Formula & Symmetry & Case & Method & Work function φ [eV] \\
\hline
Tb2CdGe2 & P4/mbm & (110) surface & r2SCAN meta-GGA & 3.72 \\
Fe$_{2}$MnB$_{2}$ (041) surface & Cmmm & - & r2SCAN meta-GGA & 4.52 \\
ScFeSi & Pnma & (102) surface & r2SCAN meta-GGA & 3.62 \\
TiMnRu2 & Fm-3m & (221) surface & r2SCAN meta-GGA & 4.15 \\
Sn$_{2}$LiNa (0001) surface & R$\bar{3}$m & - & r2SCAN meta-GGA & 2.34 \\
OsPaY (210) surface & Pnma & - & r2SCAN meta-GGA & 3.45 \\
Co$_{3}$Mn (112) surface & P4/mmm & - & r2SCAN meta-GGA & 4.22 \\
ZnFe$_{3}$ (111) surface & Fm$\bar{3}$m & - & r2SCAN meta-GGA & 4.14 \\
Mn$_{2}$CaGe$_{2}$H (113) surface & P4/mmm & - & r2SCAN meta-GGA & 4.04 \\
ZnCr$_{2}$ (20$\bar{2}$1) surface & P$\bar{3}$m1 & - & r2SCAN meta-GGA & 3.72 \\
Pd$_{2}$Ni (01$\bar{1}$1) surface & P$\bar{3}$m1 & - & r²SCAN+rVV10 & 5.03 \\
MnHfSiH (103) surface & P4/nmm & - & r2SCAN meta-GGA & 3.82 \\
Y2Rh3AuHg2 & P-4m2 & (112) surface & r²SCAN+rVV10 & 4.05 \\
manganese gallium nitride (Mn$_{3}$GaN) & Cmcm & (130) face & r2SCAN meta-GGA & 4.15 \\
tetragonal Mo5Si3 & I4/mcm & (100) surface & r2SCAN meta-GGA & 4.07 \\
Pt2MnGa & I4/mmm & (213) surface & r2SCAN meta-GGA & 4.51 \\
Mn$_{3}$VNb$_{2}$ (10$\bar{1}$7) surface & R$\bar{3}$m & - & r2SCAN meta-GGA & 3.77 \\
Cr$_{2}$ThSi$_{2}$ (116) surface & I4/mmm & - & r2SCAN meta-GGA & 3.83 \\
CoIr & P63/mmc & (20-23) surface & r2SCAN meta-GGA & 5.05 \\
AlTc$_{2}$ (103) surface & I4/mmm & - & r2SCAN meta-GGA & 4.88 \\
Al$_{4}$CoY (012) surface & Pmma & non-spin-polarized & r2SCAN meta-GGA & 4.27 \\
tetragonal cobalt monoselenide (001) surface & P4/nmm & - & r²SCAN+rVV10 & 4.78 \\
Ti$_{2}$Hf (11$\bar{2}$1) surface & P6/mmm & - & r2SCAN meta-GGA & 3.45 \\
Mg2Ni2H & Cmce & (221) surface, no spin & r2SCAN meta-GGA & 3.99 \\
BiMn$_{6}$Ba$_{4}$SbAs$_{6}$ (001) surface & Immm & - & r2SCAN meta-GGA & 4.56 \\
Sc$_{5}$Si$_{2}$Bi$_{2}$ (100) surface & Cmce & - & r²SCAN+rVV10 & 4.39 \\
Pt3Ge2 & Pnma & (211) surface & r2SCAN meta-GGA & 4.92 \\
MoRu3 & P63/mmc & (20-21) surface & r2SCAN meta-GGA & 4.79 \\
MoCr2Al8 & C2/m & (113) surface & r2SCAN meta-GGA & 4.36 \\
Y2Rh3AuZn2 & P4/mmm & (110) surface & r²SCAN+rVV10 & 3.61 \\
Cr2Te3 & P-31c & (2-1-12) surface & r2SCAN meta-GGA & 5.12 \\
Tc$_{2}$CrO$_{2}$F$_{7}$ (10$\bar{1}$) surface & C2 & - & r²SCAN+U & 6.14 \\